Calculated properties

We ran r2SCAN on non-crystalline (Al<sub>2</sub>O<sub>3</sub>)<sub>0.46</sub>(La<sub>2</sub>O<sub>3</sub>)<sub>0.127</sub>(MgO)<sub>0.222</sub>(TiO<sub>2</sub>)<sub>0.19</sub> (remark: a learned potential made the glass) and found that its static dielectric constant is 12.5.

We ran r²SCAN+rVV10 on non-crystalline C<sub>58</sub>H<sub>42</sub> (mass density 1.944 g cm⁻³) (remark: a learned potential made the glass) and found that its E is 140 GPa, its mean number of nearest neighbours is 3.41, its mean bond length is 1.465 Å, its per-atom formation energy is 0.180 eV per atom and its hydrostatic pressure P is 11 GPa.

We ran r²SCAN with HSE06's shift on a-HfLaYOx (Hf:La:Y = 79:13:8) (remark: a learned potential made the glass) and found that its computed Tauc gap energy E<sub>T</sub> is 5.46 eV and its n at 633 nm is 2.079.

When amorphous Nb21Te79 oxide is calculated with r²SCAN with HSE06's shift (remark: a learned potential made the glass), the computed Tauc gap energy E<sub>T</sub> is 3.54 eV and the n at 633 nm is 2.214.

We ran r²SCAN+rVV10 on non-crystalline (HfO<sub>2</sub>)<sub>0.6</sub>(ZrO<sub>2</sub>)<sub>0.289</sub>(Al<sub>2</sub>O<sub>3</sub>)<sub>0.083</sub>(La<sub>2</sub>O<sub>3</sub>)<sub>0.028</sub> (remark: a learned potential made the glass) and found that its density ρ is 7.458 g/cm3, its E is 144 GPa, its average cation CN is 6.17, its mean bond length is 2.101 Å and its per-atom formation energy is -3.64 eV per atom.

When non-crystalline (ZrO<sub>2</sub>)<sub>0.54</sub>(TiO<sub>2</sub>)<sub>0.29</sub>(SiO<sub>2</sub>)<sub>0.17</sub> is calculated with r²SCAN+rVV10 (remark: a learned potential made the glass), the density ρ is 4.514 g/cm3, the E is 123 GPa, the average cation CN is 5.82, the mean bond length is 2.023 Å and the per-atom formation energy is -3.43 eV per atom.

We ran r²SCAN+rVV10 on amorphous Ge45As8Se28Te19 (remark: a learned potential made the glass) and found that its density ρ is 5.001 g/cm3, its E is 28.2 GPa, its mean number of nearest neighbours is 3.00, its mean bond length is 2.548 Å and its per-atom formation energy is -0.0301 eV per atom.

We ran r²SCAN with HSE06's shift on non-crystalline (In<sub>2</sub>O<sub>3</sub>)<sub>0.364</sub>(ZnO)<sub>0.443</sub>(Ga<sub>2</sub>O<sub>3</sub>)<sub>0.064</sub>(SnO<sub>2</sub>)<sub>0.129</sub> (remark: a learned potential made the glass) and found that its n at 633 nm is 2.103.

We ran r²SCAN with HSE06's shift on amorphous Zr58Sr34Si8 oxynitride with 12% N (remark: a learned potential made the glass) and found that its computed Tauc gap energy E<sub>T</sub> is 4.05 eV and its n at 633 nm is 2.043.

When amorphous Sn39In24Ga21Zn16 oxide is calculated with r2SCAN (remark: a learned potential made the glass), the static dielectric constant is 13.8.

When non-crystalline Al<sub>0.63</sub>Hf<sub>0.15</sub>Zr<sub>0.15</sub>Y<sub>0.07</sub>O<sub>0.825</sub>N<sub>0.55</sub> is calculated with r²SCAN+rVV10 (remark: a learned potential made the glass), the density ρ is 4.926 g/cm3, the E is 153 GPa, the average cation CN is 4.84, the mean bond length is 1.996 Å and the per-atom formation energy is -2.58 eV per atom.

When non-crystalline (HfO<sub>2</sub>)<sub>0.6</sub>(SiO<sub>2</sub>)<sub>0.32</sub>(TiO<sub>2</sub>)<sub>0.08</sub> is calculated with r2SCAN (remark: a learned potential made the glass), the static dielectric constant is 12.6.

We ran r²SCAN+rVV10 on amorphous Al38Hf35Zr27 oxide (remark: a learned potential made the glass) and found that its density ρ is 6.362 g/cm3, its E is 151 GPa, its average cation CN is 5.85, its mean bond length is 2.027 Å and its per-atom formation energy is -3.53 eV per atom.

When non-crystalline Ga<sub>17</sub>Ge<sub>10</sub>Te<sub>43</sub>Se<sub>30</sub> (at.%) is calculated with r2SCAN (remark: a learned potential made the glass), the static dielectric constant is 16.0.

When non-crystalline (Al<sub>2</sub>O<sub>3</sub>)<sub>0.379</sub>(HfO<sub>2</sub>)<sub>0.359</sub>(SrO)<sub>0.262</sub> is calculated with r²SCAN with HSE06's shift (remark: a learned potential made the glass), the computed Tauc gap energy E<sub>T</sub> is 5.78 eV and the n at 633 nm is 1.802.

We ran r²SCAN with HSE06's shift on non-crystalline La<sub>0.7</sub>Hf<sub>0.3</sub>O<sub>1.414</sub>N<sub>0.157</sub> (remark: a learned potential made the glass) and found that its computed Tauc gap energy E<sub>T</sub> is 3.88 eV and its n at 633 nm is 2.145.